Computed values

Calculations on Ga₃AuAg₄Sr₂ [P4̄m2] with r2SCAN yield an avg. Bader vol. (Sr) of 19.8 Å³, an avg. Bader vol. (Ag) of 23.7 Å³, an avg. Bader vol. (Au) of 26.2 Å³ and an avg. Bader vol. (Ga) of 20.5 Å³.